DFT results

formula  symmetry  theory  remark  formation energy per atom [eV/atom]  expt.
Na$_{2}$MgCdAs$_{2}$  #115  PBEsol+D3(BJ)  -  -0.5  -
MgCd$_{3}$Hg$_{2}$S$_{6}$  #156  r²SCAN+D3(BJ)-ATM+SOC  -  -0.8  -
Ga$_{6}$AlAs$_{7}$  #119  PBEsol  -  -0.3  -
Ti$_{4}$MoCu$_{3}$  #99  HSE06  -  0.1  -
ScPtSn  F-43m  r2SCAN  -  -1.1  -
Mg$_{2}$PtCu  #123  RPA@r²SCAN  -  -0.5  -
Pt2AuCu  P4/mmm  r²SCAN+D3(BJ)  -  0.0  -
Zn8S7Se  P3m1  AM05  -  -0.7  -
CdGa$_{2}$Te$_{2}$Se$_{2}$  #5  r²SCAN-L  doubtful: it includes the strain energy of another functional's geometry  -0.6  -
AgAuS$_{2}$  #12  HSE06  doubtful: it includes the strain energy of another functional's geometry  -0.1  -
Cd$_{2}$ZnSeTe$_{2}$  #8  PET-MAD-S 1.6 (machine-learned potential)  -  -0.6  -
Ba$_{2}$LuAgO$_{4}$  #123  r2SCAN  -  -2.7  -
HfNb$_{2}$Ti$_{3}$N$_{6}$  #149  PBEsol  -  -1.4  -
cadmium thioaluminate  #87  LDA+SOC  doubtful: it includes the strain energy of another functional's geometry  -1.0  -
Ti2WRh  P4/mmm  HSE06  -  -0.5  -
In$_{2}$Ga$_{2}$P$_{3}$Sb  #35  PET-OMat-S (machine-learned potential)  -  -0.2  -
SrMgRh$_{2}$Ge$_{2}$  #164  r2SCAN  -  -0.7  -
HfCuAl5  P4/mmm  r²SCAN-L  -  -0.2  -
ZrTiW$_{2}$N$_{2}$  #38  MACE-MPA-0 (machine-learned potential)  -  -0.7  -
Mg$_{2}$PH  #166  RPA@r²SCAN  -  -0.6  -
Cs2Ca2SbBi  P4mm  SCAN  -  -0.9  -
TiWP  Pmmn  MACE-MPA-0 (machine-learned potential)  -  -0.6  -
TiMoInC  #187  PBEsol  -  -0.5  -
TaTiC$_{2}$  #59  PET-OMAD-S (machine-learned potential)  -  -0.9  -
Ga$_{3}$Al$_{5}$As$_{4}$Sb$_{4}$  #160  PET-OMAD-S (machine-learned potential)  -  -0.2  -
LaRh$_{2}$AsP  #107  LDA  -  -1.0  -
Cd$_{6}$ZnS$_{7}$  #160  BEEF-vdW  doubtful: it includes the strain energy of another functional's geometry  -0.7  -
Al2SiO5  Cmcm  r²SCAN+D3(BJ)  -  -3.1  Al2SiO5 (sillimanite, Pnma): formation enthalpy = -619.8 kcal/mol (298 K)
Mg$_{3}$GeSe$_{4}$  #121  r²SCAN+rVV10  -  -1.0  -
Na2LiTl2Br5  C2/m  HSE06  -  -1.4  -
V3GaN  Cmcm  HSE06  -  -0.8  -
Hf$_{2}$Ta$_{2}$CN$_{3}$  #99  revTPSS  -  -1.3  -